With DFT-r2SCAN, we obtain for Cl on O's site next to interstitial F in monoclinic ZrO2 [P21/c] (charge +2, on the O site with 3 Zr at 2.05 to 2.16 Å) (remark: such values missed their lab check) a ΔE<sub>B</sub>(O 1s) w.r.t. perfect bulk (initial-state approx., 1 atom, 2.2 Å from defect center) of 1.22 eV, a ΔE<sub>B</sub>(O 1s) w.r.t. perfect bulk (initial-state approx., 1 atom, 2.5 Å from defect center) of 2.23 eV, a ΔE<sub>B</sub>(O 1s) w.r.t. perfect bulk (initial-state approx., 1 atom, 2.6 Å from defect center) of 0.39 eV, a ΔE<sub>B</sub>(O 1s) w.r.t. perfect bulk (initial-state approx., 1 atom, 2.7 Å from defect center) of 0.59 eV, a ΔE<sub>B</sub>(O 1s) w.r.t. perfect bulk (initial-state approx., 1 atom, 2.8 Å from defect center) of 0.57 eV and a ΔE<sub>B</sub>(O 1s) w.r.t. perfect bulk (initial-state approx., 1 atom, 3.0 Å from defect center) of 0.28 eV.
Calculations on the Zn<sub>Ga</sub> defect in monoclinic gallium sesquioxide (charge -1, on the Ga site with 6 O at 1.94 to 2.07 Å) with DFT-r2SCAN (remark: such values missed their lab check) yield an initial-state O 1s core-level binding-energy shift relative to the perfect crystal, averaged over 3 atoms 2.0 Å from the defect center of -0.80 eV, a ΔE<sub>B</sub>(O 1s) w.r.t. perfect bulk (initial-state approx., 1 atom, 2.1 Å from defect center) of -0.69 eV and an initial-state O 1s core-level binding-energy shift relative to the perfect crystal, averaged over 2 atoms 2.2 Å from the defect center of -0.72 eV.